Simulation summary

We ran r²SCAN-D4//ωB97X-D3(BJ) on gaseous Sn(Me-amd)2 (name: bis(N,N'-dimethylacetamidinato)tin) (remark: not checked against measurements; the ion is at best metastable; a dipole-bound anion wouldn't show in this basis) and found that its adiabatic electron affinity (AEA) for forming the rearranged anion is -0.01 eV.

We ran r²SCAN-D4//ωB97X-D3(BJ) on gaseous NiCl2(NCMe) (name: (acetonitrile)dichloronickel) (remark: not checked against measurements; the ion may have a lower form) and found that its electron affinity (adiabatic, anion in loosely held pieces) is 2.19 eV.

We ran ωB97M-V//ωB97X-D3(BJ) on gaseous NbEt4 (name: tetraethylniobium) (remark: not checked against measurements) and found that its adiabatic electron affinity (AEA) for forming the rearranged anion is 0.69 eV.

We ran r²SCAN-D4//ωB97X-D3(BJ) on gaseous W(CO)(NH3) (name: ammine(carbonyl)tungsten) (remark: not checked against measurements; this method's vertical and adiabatic electronic energies are in an impossible order, so at least one is poor) and found that its AEA is 0.91 eV.